Simulation summary

Formula & Space group & Method & Wavenumber of the lowest-lying optical phonon at the Brillouin zone centre (negative if imaginary) [cm^-1] \\
\hline
WGeSi & I4mm & PBE & 179.1 \\
RbCsI2 & R-3m & PBE & 43.90 \\
Ni4Fe & C2/m & EAM (force field) & 193.3 \\
W3Ge2Si4 & C2/m & PBE & 143.1 \\
BiSbI6 & P312 & PBE+D3(BJ) & 34.05 \\
InGa4P5 & Cm & PET-MAD-S 1.6 (machine-learned potential) & 70.35 \\
HfZr2Ni3Al3 & Amm2 & PET-OMat-S (machine-learned potential) & 103.6 \\
Cu2AgNi & P-3m1 & MACE-MPA-0 (machine-learned potential) & 56.51 \\
Al7Ni & P-6m2 & PET-OMat-S (machine-learned potential) & 21.28 \\
PtCo & C2/m & MEAM (force field) & 105.7 \\
GaBP2 & P3m1 & MACE-MPA-0 (machine-learned potential) & 120.7 \\
Mo2W2S5Te3 & Cm & PET-OMat-S+D3(BJ) (machine-learned potential) & 65.73 \\